When CH<sub>3</sub>N(ads) → CH<sub>3</sub>(ads) + N(ads) on RuAl(110) with mixed Al/Ru termination is calculated with rev-vdW-DF2, the C-N bond length in the transition state (breaking bond) is 2.01 Å, the rigid-slab imaginary frequency at the first-order saddle point, given as a positive number is 509 cm^-1, the net adsorbate charge at the transition state from Bader analysis is -1.06 e and the E<sub>ZPE</sub>(TS) − E<sub>ZPE</sub>(IS) is -0.10 eV.